| Formula | Functional | Remark | Self-trapping energy of the hole polaron [eV] |
|---|---|---|---|
| kesterite-type ZnCu2SiTe4 | r2SCAN+rVV10 | no self-trapped carrier was found | 0.00 |